Task: estimate the r2SCAN meta-GGA result for Sr2PdSn6 in P-3m1, No. 164.
Answer: imaginary dielectric function ε2 (interband only) at 0.5 eV 91, imaginary dielectric function ε2 (interband only) at 0.75 eV 60, imaginary dielectric function ε2 (interband only) at 1 eV 36, imaginary dielectric function ε2 (interband only) at 1.25 eV 33, imaginary dielectric function ε2 (interband only) at 1.5 eV 25 and imaginary dielectric function ε2 (interband only) at 2 eV 20

Task: estimate the r2SCAN meta-GGA result for Ti6InAl in P-6m2.
Answer: imaginary dielectric function ε2 (interband only) at 0.5 eV 89, imaginary dielectric function ε2 (interband only) at 0.75 eV 59, imaginary dielectric function ε2 (interband only) at 1 eV 47, imaginary dielectric function ε2 (interband only) at 1.25 eV 31, imaginary dielectric function ε2 (interband only) at 1.5 eV 22 and imaginary dielectric function ε2 (interband only) at 2 eV 25